Computed values

compound, space group, functional, result
Ni7Ge3, "C2/m, No. 12", DFT-r2SCAN, shear elastic modulus 56.5 GPa; modulus of elasticity 154 GPa; Poisson's ratio (μ) 0.37; ρ 9.21 g cm⁻³; bulk modulus 189 GPa; universal anisotropy index A^U 2.2
La4MgGa, "Pm, No. 6", DFT-r2SCAN, bulk resistivity times mean free path along the axis where the product is largest 33.8 ×10⁻¹⁶ Ω m²; current spin polarization 0.0 %